DFT results

phosphorus–arsenic neutral-atom pair in isolation, lowest state found, impact parameter b = 0, vs. E_cm / scalar-relativistic ωB97M-V (remark: not checked against measurements) / distance of closest approach (at 1000 eV) 0.4989 Å / distance of closest approach (at 3000 eV) 0.3287 Å
C (space group Fd-3m), Ga on C's site at the coherent twin boundary on (111), charge -1 / HSE06 on r2SCAN geometries (remark: not checked against measurements) / segregation energy (on the site nearest the fault plane, negative if bound) -0.341 eV
wurtzite-structure AlN with an overall cation-site Sc fraction of 33.3% and the dopants filling adjacent cation layers along c in turn, Al32Sc16N48 supercell, zero stress / r2SCAN+rVV10 / mean Born effective charge of Sc (perpendicular to c) 3.19 e / mean Born effective charge of Sc (along c) 2.81 e / mean Born effective charge of Al (perpendicular to c) 2.58 e / mean Born effective charge of Al (along c) 2.88 e / mean Born effective charge of N (perpendicular to c) -2.78 e / mean Born effective charge of N (along c) -2.86 e
copper–palladium neutral-atom pair in isolation, lowest state identified, spin-unrestricted SCF / scalar-relativistic r2SCAN / expectation value of S² (0.7 Å apart) 0.76 / expectation value of S² (0.8 Å apart) 0.77 / expectation value of S² (0.9 Å apart) 0.78 / expectation value of S² (1 Å apart) 0.78 / expectation value of S² (1.1 Å apart) 0.78 / expectation value of S² (1.2 Å apart) 0.77
the gas-phase ligand exchange MoH2Cp2 + BCl3 → MoHCp2Cl + BHCl2 / ωB97M-V//ωB97X-D3(BJ) (remark: not checked against measurements) / reaction enthalpy at 298 K 13.1 kJ/mol / Gibbs energy of reaction at 100 °C and 1 bar 8.6 kJ/mol / Gibbs energy of reaction at 200 °C and 1 bar 7.8 kJ/mol / Gibbs energy of reaction at 300 °C and 1 bar 7.0 kJ/mol / Gibbs energy of reaction at 400 °C and 1 bar 6.3 kJ/mol
cubic zinc telluride (ZnTe) (space group F-43m), 90-degree Shockley partial, Burgers vector 1/6⟨112⟩, line along ⟨110⟩, glide plane (111), core structure: glide set, unreconstructed, dipole array with cores 20 Å apart / r2SCAN (remark: not checked against measurements) / shortest Zn-Te bond (at the Te core) 2.56 Å / longest Zn-Te bond (at the Te core) 2.80 Å
amorphous InGaZnO4 (a-InGaZnO4), Ga atom (bonded to 5 O; 2.88 Å from the defect) at interstitial H (charge -1; as H on metal; nearest metals Ga at 1.8 Å, In at 2.0 Å, Ga at 2.9 Å, In at 2.9 Å and In at 3.0 Å) / LAK on r2SCAN geometries (remark: such values missed their lab check; a learned potential made the glass; usually not the lowest form at this charge; the sign means little, as η is near 1) / quadrupole coupling C_Q of ⁷¹Ga 17.9 MHz
Cl_Si at the (112)[1-10] symmetric tilt grain boundary in C11b WSi2, 1 solute atom per 0.82 nm² / PBEsol (remark: not checked against measurements; the solute relaxes over 1 Å off that site) / segregation energy from a substitutional site in bulk WSi2 (negative if bound) (most stable site) -2.08 eV
nickel–rubidium neutral-atom pair in isolation, lowest-energy state found, with respect to the isolated atoms / scalar-relativistic MP2 (remark: not checked against measurements; less sure, as one determinant describes the pair poorly) / interaction energy (1.8 Å apart) 2.525 eV / interaction energy (2 Å apart) 0.911 eV
splitting of surface-bound SiH3N(C(CH3)(NCH3))(CH3) into surface-bound SiH2N(C(CH3)(NCH3))(CH3) and one hydrogen adatom on the (0001) face of ruthenium / r2SCAN+rVV10//rev-vdW-DF2 (remark: the same calculation in rev-vdW-DF2 missed its lab check; it probably has a faster way to split; no saddle, as the path falls straight to the products; a reactant or product has no intact minimum) / energy of the proposed path's top relative to the gas-phase reactant -4.00 eV
bare C54-TiSi2(001), reaction HfCl4 → HfCl4* (between the inhibitors) at a full inhibitor layer of (dimethylamino)trimethylsilane (bound by SiMe3(NMe2) → SiC3H9* + C2H6N*; 1.3 per nm²), 1.57 nm² cell, gas at 10 Pa / transition-state theory on rev-vdW-DF2//r2SCAN+rVV10 (remark: not checked against measurements; from a constrained structure, not a true saddle; the inhibitors move aside, over an unknown barrier; the slab has a lower form; the top may be a constrained point on the way into the layer; with estimated vibrations) / Arrhenius activation energy of the reaction from the adsorbed state (250 °C) 0.05 eV / log10 of the rate constant of the reaction from the adsorbed state in s⁻¹ (250 °C) 13.0 / log10 of the reverse rate constant in s⁻¹ (250 °C) -1.5 / log10 of the reaction probability per collision (250 °C) -0.5
reaction in which H2PO4⁻ helps water split the Si–N bond of the silicon nitride model fragment Si(NH2)2(OH)-NHSiH3 in an aqueous medium, 3 additional explicit water molecules, 1 M etchant, associative mechanism / ωB97M-V/SMD//B3LYP-D4 (remark: this method missed its lab check) / Gibbs energy of the third intermediate relative to the separated reactants (adduct, 25 °C) -12.1 kJ/mol / Gibbs energy of the fourth intermediate relative to the separated reactants (adduct, 25 °C) -39.2 kJ/mol / Gibbs energy of the fifth transition state relative to the separated reactants (Si-O breaks, 25 °C) 10.3 kJ/mol / Gibbs energy of the fifth intermediate relative to the separated reactants (adduct, 25 °C) -30.8 kJ/mol / Gibbs energy of the sixth transition state relative to the separated reactants (H transfer, 25 °C) -3.4 kJ/mol / Gibbs energy of the sixth intermediate relative to the separated reactants (adduct, 25 °C) -9.8 kJ/mol
gas-phase reaction [InCl2(OH)]2 → 2 InCl2(OH) / a collision-limit estimate on r2SCAN-D4//PBE0-D3(BJ) (remark: not checked against measurements) / log10 of an upper bound on the high-pressure rate constant in s⁻¹ (200 °C) -4.0 / log10 of an upper bound on the high-pressure rate constant in s⁻¹ (300 °C) 0.3 / log10 of an upper bound on the high-pressure rate constant in s⁻¹ (400 °C) 3.3
the reaction SiCl2N(CH3)2* → N(CH3)2* + SiCl2* on Si-terminated NbSi2(10-12) / optB88-vdW//rev-vdW-DF2 (remark: not checked against measurements) / reaction energy (each species adsorbed separately) 0.19 eV
In-Ga-Zn oxide (amorphous, 1:3:6 metal atomic ratio), O atom (bonded to 1 Ga and 3 Zn; 2.90 Å from the defect) at interstitial H (charge +1; as a hydroxyl; nearest metals Zn at 2.5 Å, Zn at 2.5 Å, Zn at 2.5 Å, In at 2.6 Å and Zn at 3.1 Å) / r2SCAN (remark: such values missed their lab check; a learned potential made the glass; the sign means little, as η is near 1) / quadrupole coupling C_Q of ¹⁷O 1.55 MHz / field-gradient asymmetry η 0.95
a-Si3N4 with 4.3 NH2/nm² and 4.3 NH/nm², Al atom (bonded to 2 C and Cl, and to N of the surface) of intact adsorbed AlMe2Cl, adsorption density 0.86 nm⁻² / HSE06 ΔSCF on r2SCAN+rVV10 geometries (remark: not checked against measurements; one small patch, and a learned potential made the glass; the surface is metastable, as it has a lower form) / core-level Al 2p3/2 binding-energy shift (relative to Al bonded to 2 C and Cl in gaseous AlMe2Cl) -3.48 eV
HfO2/Ge(001) stack, Hf atom (bonded to 7 O at 2.05 to 2.44 Å; 2.5 Å into the amorphous HfO2 from the interface) in a stack / PBEsol ΔSCF on HSE06 geometries (remark: atoms' shifts narrowly missed their lab check; one small model of the interface; the frozen core made Hf's shifts 21% too large in test molecules) / core-level Hf 4f binding-energy shift (relative to the mean line inside the amorphous HfO2) 0.35 eV / initial-state part of the Hf 4f shift (relative to the mean line inside the amorphous HfO2) 0.47 eV / final-state (screening) part of the Hf 4f shift (relative to the mean line inside the amorphous HfO2) -0.12 eV
cubic molybdenum (Mo) (space group Im-3m), [001]-oriented step edge on the (110) face, no reconstruction, monolayer-high, from the (750) vicinal surface with 13.3 Å wide terraces / RPBE on rescaled PBEsol geometries (remark: the same calculation in r2SCAN+rVV10 missed its lab check) / step formation energy per period 595 meV / step formation energy per length 187.5 meV/Å
gaseous TaBr, name: tantalum monobromide / ωB97M-V//ωB97X-D3(BJ) (remark: not checked against measurements) / anion vertical detachment energy 1.46 eV
SbBr2⁺ formation from gaseous SbFBr2⁺ by neutral loss of F / ωB97M-V//ωB97X-D3(BJ) (remark: not checked against measurements) / dissociation energy at 0 K 2.55 eV
near-interfacial (V_O + NH) defect in a-SiO2/a-InGaZnO4 heterostructure model 2, d_int = 1.3 Å (in a-InGaZnO4, from interface #2) / TASK (remark: one site in one model; a metastable level in HSE06; the glass itself may hold the carrier; includes a wider rearrangement of the stack; its depth differs with its charge; the same calculation in HSE06 missed its lab check) / transition level above valence band of amorphous InGaZnO4 (+2/+1) 0.47 eV
cubic hafnium mononitride (HfN) (space group Fm-3m), Ru substituting for Hf at the cation-centred (111) coherent twin boundary / r2SCAN (remark: not checked against measurements; the reference site may not be converged; a lower structure may be missing) / segregation energy (on the site nearest the fault plane, negative if bound) 0.093 eV / change in the fault energy per 1% of sites (estimated for a dilute random solution) 20.1 mJ/m²
C(ads) on the (Ni,Si)-terminated (111) face of NiSi, axes b < a < c, 1.3 C atoms/nm², most stable site / BEEF-vdW on rescaled rev-vdW-DF2 geometries (remark: the same calculation in rev-vdW-DF2 missed its lab check on pure metals) / adsorption energy (C taken from gaseous CH4 minus 2 H2, negative if exothermic) 1.93 eV
B2 CaCd (space group Pm-3m), r2SCAN structure / PBEsol / ballistic conductance per area (across the (001) plane) 0.597 ×10¹⁵ S/m² / ballistic conductance per area (across the (110) plane) 0.707 ×10¹⁵ S/m² / ballistic conductance per area (across the (111) plane) 0.761 ×10¹⁵ S/m²